First-principles data

Mo3Nb2HfN6 in P312, Ta(Nb) center (site 2 of 2), substituted fraction x = 1/6 by MS1 (remark: doubtful: it includes the strain energy of another functional's geometry) => substitution energy 0.21 eV
Fe5B2Si in I4/mcm, Mn(Si) center, substituted fraction x = 1/4 by DFT (PBEsol) (remark: doubtful: it relaxed to a cell whose proportions differ from the given one's by over 8%) => substitution energy 2.22 eV